| Crystal | Case | Method | Remark | Transition-state energy relative to the adsorbed reactant [eV] |
|---|---|---|---|---|
| *Ir(CH2CHCH2)(CO)3 → *Ir(CH2CHCH2)(CO)2 + *CO on Ir(111) (CO precoverage 5.6 nm⁻²) | periodic surface cell of 1.61 square nanometres | rev-vdW-DF2 | this method missed its lab check on clean surfaces' barriers; a bond is so stretched that an adsorbate may be little more than its pieces; a ligand is bound by another atom than usual; an adsorbed state may be short-lived; the barrier may be far too high, as the path may not begin at the reactant's lowest pose | 0.89 |